Ga₁₂Ni₇La₂ (P-6, no. 174) by r²SCAN => mean Bader basin volume V_Bader of La 20.8 Å^3, mean Bader basin volume V_Bader of Ni 14.4 Å^3, mean Bader basin volume V_Bader of Ga 14.9 Å^3
K2BiF8 (C2/m) by r²SCAN => mean Bader basin volume V_Bader of K 19.6 Å^3, mean Bader basin volume V_Bader of Bi 11.7 Å^3, mean Bader basin volume V_Bader of F 16.9 Å^3